Computed values

Compound	Symmetry	Theory	Result
Hg6Sn2Se6TeS	Imm2	DFT-r2SCAN	formation energy from the elements -0.19 eV/atom
L21 Cu2MnSb	-	PET-OMat-S (machine-learned potential)	lowest zone-center optical phonon frequency (negative if imaginary) 110.8 cm^-1